Computed values

1. Cd4SeS3 in R3m: r²SCAN+rVV10 gap slope with pressure 33.8 meV/GPa, theoretical gap slope with log volume -2.04 eV, theoretical least direct gap slope with log volume -2.04 eV, hydrostatic bulk modulus 60.5 GPa
2. orthorhombic YTaCo₂Sb₂ in #31: DFT (r2SCAN) gap slope with pressure 6.5 meV/GPa, theoretical gap slope with log volume -0.82 eV, hydrostatic bulk modulus 126 GPa
3. cubic LiGdPtSn in #216: DFT (r2SCAN) gap slope with pressure 26.3 meV/GPa, theoretical gap slope with log volume -2.62 eV, theoretical least direct gap slope with log volume -2.05 eV, log moment slope with log volume 0.04, hydrostatic bulk modulus 99.7 GPa
4. CaLaO2(O2) in Cm: DFT (r2SCAN) gap slope with pressure -59.4 meV/GPa, theoretical gap slope with log volume 3.57 eV, theoretical least direct gap slope with log volume 4.56 eV, log moment slope with log volume 0.06, hydrostatic bulk modulus 60.2 GPa
5. monoclinic BaSr₂RhO₆ in #14: DFT (r2SCAN) gap slope with pressure 2.5 meV/GPa, theoretical gap slope with log volume -0.24 eV, theoretical least direct gap slope with log volume -0.49 eV, log moment slope with log volume 0.11, hydrostatic bulk modulus 94.4 GPa
6. rhombohedral SrTi(BO₃)₂ in #148: DFT (r2SCAN) gap slope with pressure 25.6 meV/GPa, theoretical gap slope with log volume -2.76 eV, theoretical least direct gap slope with log volume -2.37 eV, hydrostatic bulk modulus 108 GPa
7. CsNbCl6 in C2/c: r²SCAN+rVV10 gap slope with pressure -33.4 meV/GPa, theoretical gap slope with log volume 0.49 eV, theoretical least direct gap slope with log volume 0.41 eV, hydrostatic bulk modulus 14.8 GPa
8. NASICON-type rubidium zirconium phosphate: DFT (r2SCAN) gap slope with pressure 49.3 meV/GPa, theoretical gap slope with log volume -6.00 eV, theoretical least direct gap slope with log volume -5.98 eV, hydrostatic bulk modulus 122 GPa
9. hexagonal Rb₃Mo₂Br₉ in #194: r²SCAN+U+rVV10 gap slope with pressure -79.4 meV/GPa, theoretical gap slope with log volume 1.29 eV, theoretical least direct gap slope with log volume 1.30 eV, log moment slope with log volume 0.12, hydrostatic bulk modulus 16.3 GPa
10. Ba2V2O7 in P-1: DFT (r2SCAN) gap slope with pressure 24.1 meV/GPa, theoretical gap slope with log volume -1.48 eV, theoretical least direct gap slope with log volume -1.66 eV, hydrostatic bulk modulus 61.4 GPa
11. Ba2OF2 in Ibam: DFT (r2SCAN) gap slope with pressure 185 meV/GPa, theoretical gap slope with log volume -5.53 eV, theoretical least direct gap slope with log volume -5.47 eV, hydrostatic bulk modulus 29.9 GPa
12. CaZr(BO3)2 in R-3: DFT (r2SCAN) gap slope with pressure 17.5 meV/GPa, theoretical gap slope with log volume -2.03 eV, theoretical least direct gap slope with log volume -2.03 eV, hydrostatic bulk modulus 116 GPa
13. As2Te2S in P-1: r²SCAN+rVV10 gap slope with pressure -180 meV/GPa, theoretical gap slope with log volume 3.14 eV, theoretical least direct gap slope with log volume 2.74 eV, hydrostatic bulk modulus 17.5 GPa
14. monoclinic Na₂Ca₃Si₃O₁₀ in #15: DFT (r2SCAN) gap slope with pressure 74.4 meV/GPa, theoretical gap slope with log volume -5.64 eV, theoretical least direct gap slope with log volume -5.22 eV, hydrostatic bulk modulus 75.8 GPa
15. triclinic GaPO₃Se in #1: DFT (r2SCAN) gap slope with pressure 37.6 meV/GPa, theoretical gap slope with log volume -1.01 eV, theoretical least direct gap slope with log volume -2.39 eV, hydrostatic bulk modulus 27.0 GPa
16. hexagonal Ca₆FeN₅ in #193: DFT (r2SCAN) gap slope with pressure -4.0 meV/GPa, theoretical gap slope with log volume 0.33 eV, log moment slope with log volume 0.17, hydrostatic bulk modulus 82.9 GPa
17. triclinic C₃₂H₂₈MnO₁₀ in #2: r²SCAN+rVV10 gap slope with pressure -269 meV/GPa, theoretical gap slope with log volume 3.87 eV, theoretical least direct gap slope with log volume 3.87 eV, log moment slope with log volume -0.01, hydrostatic bulk modulus 14.4 GPa
18. rhombohedral Eu₂BN₂Br in #166: DFT (r2SCAN) gap slope with pressure -1.4 meV/GPa, theoretical gap slope with log volume 0.07 eV, theoretical least direct gap slope with log volume 0.09 eV, log moment slope with log volume 0.01, hydrostatic bulk modulus 51.6 GPa
19. trigonal BaNiTeO₆ in #149: r²SCAN+U gap slope with pressure 16.6 meV/GPa, theoretical gap slope with log volume -1.70 eV, theoretical least direct gap slope with log volume -1.70 eV, hydrostatic bulk modulus 103 GPa
20. tetragonal magnesium thiogallate (MgGa₂S₄) in #82: DFT (r2SCAN) gap slope with pressure 88.3 meV/GPa, theoretical gap slope with log volume -3.88 eV, theoretical least direct gap slope with log volume -3.88 eV, hydrostatic bulk modulus 43.9 GPa
21. double perovskite Sr₂InIrO₆: DFT (r2SCAN) gap slope with pressure -7.3 meV/GPa, theoretical gap slope with log volume 1.16 eV, theoretical least direct gap slope with log volume 0.90 eV, log moment slope with log volume 0.20, hydrostatic bulk modulus 158 GPa
22. triclinic C₉H₉NO₂S in #2: r²SCAN+rVV10 gap slope with pressure -180 meV/GPa, theoretical gap slope with log volume 2.04 eV, theoretical least direct gap slope with log volume 1.94 eV, hydrostatic bulk modulus 11.3 GPa
23. monoclinic K(HF)(H₂PO₄) in #14: DFT (r2SCAN) gap slope with pressure 196 meV/GPa, theoretical gap slope with log volume -3.66 eV, theoretical least direct gap slope with log volume -3.85 eV, hydrostatic bulk modulus 18.7 GPa
24. orthorhombic CuZnAuO₄ in #74: DFT (r2SCAN) gap slope with pressure 28.0 meV/GPa, theoretical gap slope with log volume -1.57 eV, theoretical least direct gap slope with log volume 0.12 eV, hydrostatic bulk modulus 56.2 GPa